First-principles data

1. AlHf4N4 in I4/m, at 4 GPa: hybrid DFT (HSE06) calculated electronic band gap 0.0 eV